At the HSE06 (partly with r2SCAN force constants) + T-matrix and Boltzmann transport level, a Li substitutional on Ga (LiGa) in ZnInGaO4 (indium gallium zinc oxide) (No. 160) (ordered structure, -2 charge state, defect concentration 1×10²⁰ cm⁻³, electron-phonon scattering neglected) (remark: the same calculation in r2SCAN missed its lab check on dopants that give free carriers; the defect's scattering is probably a little low; the real, disordered material conducts heat much less well) shows an average phonon-defect scattering rate at 0.5 THz due to force-constant changes only of 0.046 ns⁻¹, an average phonon-defect scattering rate at 1 THz due to force-constant changes only of 0.76 ns⁻¹, an average phonon-defect scattering rate at 1.5 THz due to force-constant changes only of 5.2 ns⁻¹, an average phonon-defect scattering rate at 2 THz due to force-constant changes only of 62 ns⁻¹, an average phonon-defect scattering rate at 3 THz due to force-constant changes only of 51 ns⁻¹ and an average phonon-defect scattering rate at 4 THz due to force-constant changes only of 66 ns⁻¹.

At the r2SCAN+rVV10 level, the reaction Ru(tmm)(CO)3 → C7H5O3Ru* + H* (by C-H scission; Ru(tmm)(CO)3 = tricarbonyl(trimethylenemethane)ruthenium) at a full inhibitor layer of C6H6 (bound by C6H6 → C6H6*; 2.5 per nm²) on Ru(0001) (clean surface) (cell footprint 1.57 nm²) (remark: not checked against measurements; an inhibitor lifts off the surface, over an unknown barrier; includes a rearrangement of the surface; the inhibitors move aside, over an unknown barrier; the top may be a constrained point on the way into the layer) shows an ETS relative to the separated reactants of 0.70 eV and a ΔE‡ shift of the TS level by the inhibitor (inhibited − uninhibited, best site on each) of 4.33 eV.

According to ωB97X-D3(BJ), the gas-phase oxidative addition WCp2 + SiH4 → WH(SiH3)Cp2 has a d(Si–H) of the broken bond in the product of 2.50 Å, a Mayer bond order of the broken Si-H bond in the product of 0.03, a r_W–Si (new bond, product geometry) of 2.52 Å, a Mayer bond order of the new W-Si bond in the product of 0.95, a r_W–H (new bond, product geometry) of 1.71 Å and a Mayer bond order of the new W-H bond in the product of 0.84.

At the LDA level, rutile TiO2 with 2 Al for Ti and 1 O vacancy in 8 formula units (lowest arrangement found, (101) film at +2% biaxial strain, space group P1, the ideal rutile cell's axes) (remark: not checked against measurements; undoped rutile TiO2 comes out much too soft; includes local shifts around the defects) shows a polar displacement parallel to a averaged over titanium sites of 0.046 Å, an average Ti polar off-centering along b of 0.045 Å, a c component of the average Ti polar displacement of 0.042 Å and a P_ionic from formal oxidation states of 14.2 μC/cm2.

At the ωB97M-V//PBE0-D3(BJ) level, gaseous NiCl2(NH2Me) shows a multiplicity (2S + 1) of the ground state of 3.

According to r2SCAN+rVV10, K on W's site in 2H-WSe2 (P63/mmc) has a Bader charge on K for defect charge state q = 0 of 0.63 e.

At the r2SCAN level, the (111) coherent twin boundary in Pt (platinum) (No. 225) (2% biaxial tensile strain in the plane) (remark: rough) shows a normal displacement across the fault (positive for expansion) of 0.03 Å.

At the optB88-vdW//r2SCAN+rVV10 level, isopropoxodimethylaluminium adsorbed on Mo(110) (clean surface) (cell footprint 1.12 nm²) (remark: not checked against measurements) shows a molecular E_ads, negative for exothermic adsorption of -2.50 eV.

According to PBEsol, pseudomorphic Ta on TiN(111), with a full layer of O in the places of the next N (remark: the same calculation in r2SCAN+rVV10 missed its lab check on wetting; an idealized termination) has an energy change per atom on transferring metal from its unstrained bulk to monolayer 1 (negative when it wets) of 1.44 eV, a formation energy per atom of monolayer 2 relative to the unstrained bulk metal of -0.04 eV, a formation energy per atom of monolayer 3 relative to the unstrained bulk metal of 0.08 eV, a change in surface energy on adding the first monolayer, relative to the bulk metal of 2.99 J/m2 and a binding energy per atom of the first monolayer relative to free atoms (positive = bound) of 7.49 eV.

At the r2SCAN+rVV10 level, one Pd atom on free-standing pristine monolayer 1T-SnS2 (remark: not checked against measurements) shows a cross-layer diffusion barrier starting at the landing site of 2.14 eV.

According to transition-state theory on HSE06-D3(BJ)//r2SCAN+rVV10, the reaction O-H* + Mo(NtBu)2(NMe2)2 → O-Mo(NtBu)2(NMe2)* + HNMe2 (Mo(NtBu)2(NMe2)2 = bis(tert-butylimido)bis(dimethylamido)molybdenum) at a full inhibitor layer of butylphosphonic acid (bound by BuPO3H2 + OH* → PC4H10O3* + H2O; 3.4 per nm²), less one molecule per cell, on amorphous SiO2 surface with an OH density of 4.1 nm⁻² (surface cell area 1.45 nm², p = 10 Pa) (remark: not checked against measurements; a lower path may exist; one patch of a glass that a learned potential made; the slab has a lower form; with estimated vibrations) has a log10 of the net rate per site in s⁻¹ at 150 °C, ignoring competing reactions of -11.1, a log10 of the net rate per site in s⁻¹ at 250 °C, ignoring competing reactions of -9.0 and a log10 of the net rate per site in s⁻¹ at 350 °C, ignoring competing reactions of -8.1.

At the HSE06 on r2SCAN geometries level, a Ga atom (bonded to 4 O; 2.98 Å from the defect) at interstitial H (charge -1; as a hydroxyl; nearest metals Ga at 2.3 Å, Ga at 2.4 Å, In at 2.6 Å, Ga at 2.8 Å and Ga at 3.0 Å) in amorphous indium gallium oxide with an atomic In:Ga ratio of 1:5 (remark: such values missed their lab check; a learned potential made the glass; metals trap two of the electrons, and in HSE06 such forms are almost never as stable as charge +1) shows a gallium-71 quadrupolar coupling C_Q of 12.0 MHz.

At the HSE06 level, the Cu interstitial (Cu_i) in MgO (magnesium oxide) (remark: a lower state may be missing; this method missed its lab check on levels) shows an emission FWHM at room temperature for electron capture in charge state +2 of 0.79 eV.

At the ωB97M-V//PBE0-D3(BJ) level, the gas-phase reaction SiHMe(OEt)2 → SiMe(OEt) + EtOH (remark: not checked against measurements) shows a ΔH‡ (298 K), one step of 324.6 kJ/mol, an activation Gibbs energy ΔG‡ at 298 K and 1 bar for a single step of 325 kJ/mol, an activation Gibbs energy ΔG‡ at 500 K and 1 bar for a single step of 325 kJ/mol and an activation Gibbs energy ΔG‡ at 700 K and 1 bar for a single step of 325 kJ/mol.

According to r2SCAN+rVV10, wurtzite Al0.83Sc0.17N doped with 2.08% Y on the cation sites (zero pressure, one Al39Sc8YN48 SQS) has a static dielectric constant perpendicular to c at fixed strain of 8.79 and a κ33 (static, fixed strain) of 11.01.

At the r2SCAN level, O at the coincidence-site-lattice interface Ir(111)/bcc Ta(110) (lowest-energy site, 1 solute per 0.77 nm², 6:5 coincidence of surface cells, 19.5° rotation, Ta strained 0.8% and -1.3%) (remark: an idealized interface, with no sites tried inside the Ta) shows a d_min(O-Ta) at the O solute of 2.03 Å, a net Bader charge of the O solute of -1.38 e and a V_Voronoi of the O solute of 11.0 Å3.